First-principles data

Q: What does r2SCAN meta-GGA give for the (100) Al1 Gd1 surface (space group Pbcm) (Gd-terminated, with Al beneath)?
A: The direction-averaged surface stress (tensile positive) is 0.9 N/m.